compound & space group & case & method & remark & result \\
\hline
monoclinic hafnium(IV) oxide & P2$_1$/c, no. 14 & point defect Ti$_\text{i}$, spin state with total moment 1 μB for defect charge +3 and 0 μB for defect charge +2 & r2SCAN & the spin is unsure; the host also self-traps holes; such energies were too low in their lab check & vertical emission energy if radiative (hole capture at charge +2) 1.61 eV; vertical photoionization energy (hole release from charge +3) 3.31 eV \\
amorphous oxide with a metal composition of In:Ga:Zn = 5:1:3 & - & random atom, without defects & HSE06 ΔSCF on r²SCAN geometries & not checked against measurements; a learned potential made the glass & core-level O 1s binding-energy shift (relative to its element's mean in the defect-free film, mean over the 3 sites where it's bonded to 2 In and 1 Ga) 0.04 eV; core-level O 1s binding-energy shift (relative to its element's mean in the defect-free film, mean over the 3 sites where it's bonded to 2 In, 1 Ga and 1 Zn) 0.30 eV; core-level O 1s binding-energy shift (relative to its element's mean in the defect-free film, mean over the 3 sites where it's bonded to 2 In and 1 Zn) -0.65 eV; core-level O 1s binding-energy shift (relative to its element's mean in the defect-free film, mean over the 7 sites where it's bonded to 2 In and 2 Zn) 0.12 eV; core-level O 1s binding-energy shift (relative to its element's mean in the defect-free film, mean over the 4 sites where it's bonded to 3 In) -0.49 eV; core-level O 1s binding-energy shift (relative to its element's mean in the defect-free film, mean over the 5 sites where it's bonded to 3 In and 1 Zn) -0.02 eV \\
single Mo adatom on the Cu(111) surface alloy with 25 at.% Ti in the outermost layer & - & - & r²SCAN+rVV10 & the added element's arrangement is assumed & distance to the nearest Ti atom (at its lowest site) 2.03 Å; height above the clean surface's outermost atom (at its lowest site) 1.63 Å; Bader charge (at its lowest site) -0.02 e; magnitude of its Hirshfeld spin moment (at its lowest site) 0.00 μB \\
SiCl$_3$F(a) → SiCl$_3$(a) + F(a) on NiSi(111)-Ni/Si & - & - & RPBE//rev-vdW-DF2 & the path may rise further; only an estimate, as no saddle converged; the reactant is unbound in this method, so this means little & activation barrier from the adsorbed reactant 1.34 eV \\
bare amorphous Al2O3 & - & O atom (bonded to O and Al of the surface) of adsorbed atomic O, coverage 0.90 per nm² & PBEsol ΔSCF on r²SCAN+rVV10 geometries & not checked against measurements; one small patch, and a learned potential made the glass; less sure, as electrons probably drifted into a level that the hole pulls down & core-level O 1s binding-energy shift (relative to O bonded to 2 H in gaseous H2O) -2.59 eV \\
the first transition state in the aqueous cleavage of the Si-O bond of Si(OSiH3)F2-OSiH3 (a cluster model of SiO2) by HF & - & no further explicit waters, etchant at 1 mol/L, associative path; at this point: Si-F forms and H transfer & ωB97M-V/SMD//B3LYP-D4 & - & Si-O Wiberg bond order (bond to the leaving group) 0.57; intrinsic atomic orbital charge on the central Si 2.05 e; intrinsic atomic orbital charge on the leaving O -0.88 e; Si-F Wiberg bond order (forming bond) 0.26 \\
gas-phase negative ion formation via e⁻ + WF$_3$Cl$_3$ → WF$_2$Cl$_3$⁻ + F & - & - & B2GP-PLYP-D3(BJ)//ωB97X-D3(BJ) & not checked against measurements & thermochemical threshold energy at 0 K 1.19 eV \\
the reaction Rh(CH2CHCHCH2)(Cp)* → Rh(CH2CHCHCH2)* + (Cp)* on Rh(111) & - & - & RPBE//rev-vdW-DF2 & this method puts whole depositions too far uphill & reaction energy (each species adsorbed separately) -0.50 eV \\
4H-SiC & P63mc & O on C's site next to a vacancy of C, in its lowest form at each charge & HSE06 & not checked against measurements & change in formation energy at a hydrostatic volume change of -1.5% (charge +1, Fermi level at the valence band top) -58 meV; change in formation energy at a hydrostatic volume change of +1.5% (charge +1, Fermi level at the valence band top) 47 meV; change in formation energy at -2% biaxial strain in the (001) plane (charge +1, Fermi level at the valence band top) -608 meV; change in formation energy at +2% biaxial strain in the (001) plane (charge +1, Fermi level at the valence band top) 616 meV; change in formation energy at -1% strain under uniaxial stress along [100] in the most favourable orientation (charge +1, Fermi level at the valence band top) -130 meV; change in formation energy at +1% strain under uniaxial stress along [100] in the most favourable orientation (charge +1, Fermi level at the valence band top) 26 meV \\
InF$_3$(01$\bar{1}$2) & - & reaction In* + F* + CH3OH(g) → In(OCH3)* + HF(g) at a top In atom (originally bonded to 6 F), 1.17 nm^2 surface supercell & HSE06-D3(BJ)//r²SCAN+rVV10 & not checked against measurements & reaction energy of the ligand's uptake 0.09 eV \\
reaction H$_2$O + Ge(OH)(GeH$_3$)(SiH$_3$)$_2$ → GeH$_4$ + Ge(OH)$_2$(SiH$_3$)$_2$ in aqueous solution & - & non-ionized species at 1 mol·L⁻¹ in pure water, solvent not modeled explicitly & ωB97M-V/SMD//B3LYP-D4 & checked against only a few measurements & Gibbs energy of reaction at 25 °C -8.3 kJ/mol; electronic energy of reaction 10.2 kJ/mol \\
amorphous oxide of In and Zn in the atomic ratio 1:1 & - & O atom (bonded to 3 In and 1 Zn; 3.63 Å from the defect) at interstitial H (charge +1; as a hydroxyl; nearest metals In at 2.5 Å, In at 2.6 Å, In at 2.9 Å, In at 3.2 Å and Zn at 3.2 Å) & r2SCAN & such values missed their lab check; a learned potential made the glass; includes a lasting rearrangement of the glass & quadrupole coupling C_Q of ¹⁷O -2.77 MHz; field-gradient asymmetry η 0.71 \\
cubic iridium & Fm$\bar{3}$m, no. 225 & substitutional-interstitial Al-N pair (Al on the Ir site), periodic simulation cell of 108 sites & PBEsol on rescaled r²SCAN geometries & not checked against measurements; the interaction reaches far, so further shells and periodic images may matter & binding energy (of the most stable configuration found, positive if they attract) 0.503 eV \\
Hf-doped ZnO (P63mc, 2.78% of Zn sites substituted, 1.2×10²¹ cm⁻³) & - & periodically repeated neutral dopants, lattice constants fixed at the undoped r2SCAN values, no SOC & HSE06 on r²SCAN geometries & this method missed its lab check & theoretical change in the band gap on doping (between the host-like band edges) -0.249 eV \\
a (111) superlattice of perovskite SrTiO3 and SrZrO3 & - & 2 and 2 cation planes in turn, stress-free, space group Pc, pseudocubic axes a ≤ b ≤ c & r²SCAN+rVV10 & this method missed its lab check; omits the quantum motion that keeps real SrTiO3 non-polar & soft-mode frequency along a 96 cm-1; soft-mode frequency along b 80 cm-1; soft-mode frequency along c 80 cm-1; soft-mode share of the ionic permittivity along a 0.31; soft-mode share of the ionic permittivity along b 0.12; soft-mode share of the ionic permittivity along c 0.12 \\
Ru(0001), with a quarter layer of O in hcp hollows (2×2) & - & etch step *Ru + *OH + HF(g) → *Ru-F + H2O(g) (HF turning OH into H2O; once the site has reacted with 1 HF), 1.01 nm² cell & r²SCAN+rVV10 & not checked against measurements & adsorption energy before reaction (negative if bound) -0.37 eV; reaction energy (from the separated reactants to the separated products) 0.37 eV; reaction energy (from the separated reactants to the separated products, at the best site found) 0.18 eV; reaction energy (from the separated reactants to the adsorbed products, before desorption) -1.18 eV \\
amorphous InGaZnO4 (cooled at 3 K/ps) & - & O atom (bonded to 1 In and 2 Zn; 3.01 Å from the defect) at an O vacancy (charge 0; the missing O was bonded to 1 Ga and 2 Zn; nearest metals Zn at 1.5 Å, Ga at 1.7 Å, Zn at 1.9 Å, Zn at 3.2 Å and Zn at 3.5 Å) & r2SCAN & such values missed their lab check; a learned potential made the glass & quadrupole coupling C_Q of ¹⁷O -2.88 MHz; field-gradient asymmetry η 0.71 \\
gas-phase dissociative attachment (e + Ga(OSiH$_3$) → SiH$_3$O + Ga⁻) & - & - & PBE0-D3(BJ)//ωB97X-D3(BJ) & not checked against measurements; an atom's spin-orbit lowering may be too small & thermochemical threshold energy at 0 K 4.53 eV \\
wurtzite-type Al$_{0.67}$Sc$_{0.33}$N(0001) capacitor with Al-terminated RuAl(001) electrodes at zero bias & - & 8 cation layers, cation-ordered alloy with the minority species in zigzag chains, CsCl-structured RuAl strained into lattice match with the film, sharp-interface monodomain model & r²SCAN+rVV10 & not checked against measurements & lower principal strain of the electrode to fit the film (positive if tensile) -5.5 %; higher principal strain of the electrode to fit the film (positive if tensile) -1.3 % \\
loss of one H atom from adsorbed C$_2$H$_5$ to the surface, forming CH$_3$CH* and H*, on Al-terminated Al$_3$Ta(110) & - & - & RPBE//rev-vdW-DF2 & - & activation barrier from the adsorbed reactant 1.90 eV \\
amorphous oxide of In and Zn in the atomic ratio 2:1 & - & O atom (bonded to 2 In and 2 Zn; 3.39 Å from the defect) at an O vacancy holding two H (charge 0; as two H on metals; the missing O was bonded to 2 In and 2 Zn; nearest metals In at 2.1 Å, Zn at 2.2 Å, Zn at 2.3 Å, In at 2.3 Å and Zn at 3.3 Å) & HSE06 on r²SCAN geometries & such values missed their lab check; a learned potential made the glass & quadrupole coupling C_Q of ¹⁷O 3.17 MHz \\
homogeneous gas reaction in which NbF$_5$ and SiH$_2$I$_2$ swap ligands to yield NbF$_4$I and SiH$_2$FI & - & - & transition-state theory with Eckart tunneling on ωB97M-V//ωB97X-D3(BJ) & not checked against measurements & log10 of the rate constant in cm³ molecule⁻¹ s⁻¹ (100 °C, high-pressure limit) -21.8; log10 of the rate constant in cm³ molecule⁻¹ s⁻¹ (200 °C, high-pressure limit) -20.3; log10 of the rate constant in cm³ molecule⁻¹ s⁻¹ (300 °C, high-pressure limit) -19.3; log10 of the rate constant in cm³ molecule⁻¹ s⁻¹ (400 °C, high-pressure limit) -18.6 \\
CCC* dissociation into C2* and C* on the Al/Ir-terminated IrAl(110) surface & - & - & rev-vdW-DF2 & not checked against measurements & reaction energy (each species adsorbed separately) -0.20 eV \\
H$_3$O⁺-assisted cleavage of the Ti–N bond in TiF$_3$-NH$_2$ (a model cluster for the oxidized titanium nitride surface) by HF in water & - & explicit solvation by 3 extra waters, 1 molar etchant in preassociated form, bond from metal to entering group formed first & PBE0-D3(BJ)/SMD//B3LYP-D4 & this method missed its lab check; the metal has fewer neighbors than in many solids, so may react far more easily than its film; the metal may hold too few waters; ωB97M-V's barriers on metals are below measured ones & Gibbs energy barrier at 25 °C (largest rise from the reactants or any minimum reached first) 62.4 kJ/mol; log10 of the Eyring rate per bond in s⁻¹ (25 °C, 1 mol/L of preassociated etchant) 1.9 \\
ZrO$_2$ with the monoclinic P21/c structure, Sm acceptors on 6.25% of the cation sublattice, O-site vacancies (1.56%) providing charge compensation & - & no applied stress, one SQS realization with cell contents Zr$_{30}$Sm$_2$O$_{63}$ & PBEsol & not checked against measurements & mean optical permittivity 5.21 \\
InMe3 adsorbed on Si(100)-(2×1), with one H on each dimer atom & - & coverage 0.85 per nm², reacted: split into InCH3 (on Si) and 2 × CH3 (on Si), 2 In-C bonds opened & RPBE-D3//r²SCAN+rVV10 & not checked against measurements; other products may be lower & reactive adsorption energy from the gas (negative if exothermic) -1.38 eV \\
MoOCl adsorbed on Si-terminated Mo3Si(110) & - & - & detailed balance with unit sticking on RPBE//rev-vdW-DF2 & the same calculation in rev-vdW-DF2 missed its lab check on binding energies & log10 of the desorption rate constant in s⁻¹ (200 °C) -22.7; log10 of the desorption rate constant in s⁻¹ (300 °C) -15.6; log10 of the desorption rate constant in s⁻¹ (400 °C) -10.6 \\
amorphous oxide with a metal composition of In:Ga:Zn = 2:2:1 & - & O atom (bonded to 3 Ga at 1.87 to 1.95 Å), defect-free, melt-quenched sample 7 & r2SCAN & such values missed their lab check; a learned potential made the glass & quadrupole coupling C_Q of ¹⁷O 6.46 MHz; field-gradient asymmetry η 0.37 \\
oxygen vacancy in amorphous In–Ga–Zn–O (In:Ga:Zn = 10:1:1) & - & number of atoms: 177, sample index: 4, Fermi level: CBM, reference: ½O$_2$ & r2SCAN & a learned potential made the glass; not checked against measurements; a lower path may be missing & lowest formation energy plus long-range migration barrier (charge +2) 2.25 eV \\
pre-reaction complex of the gas-phase silylation RhCl(CO)$_2$ + SiH$_2$Cl$_2$ → Rh(SiHCl$_2$)(CO)$_2$ + HCl & - & in the singlet electronic state & r²SCAN-D4//ωB97X-D3(BJ) & not checked against measurements & enthalpy at 298 K relative to the separated reactants -77.6 kJ/mol \\
an O vacancy with added 2 H near the interface of amorphous Al2O3 on amorphous In3GaZn2O8 & - & 0.4 Å into the amorphous Al2O3 from interface 2 & r2SCAN & one site in one model; the passivant doesn't stay bonded at the defect; the defect moves or rebonds away from this site; includes a wider rearrangement of the stack; its depth differs with its charge; the same calculation in HSE06 missed its lab check & transition level above valence band of amorphous In3GaZn2O8 (+4/+2) 1.15 eV \\
cubic InHfCu$_2$ & Fm$\bar{3}$m, no. 225 & - & TASK & not checked against measurements & product ρλ of resistivity and mean free path (constant mean free path) 12.6 ×10⁻¹⁶ Ω m² \\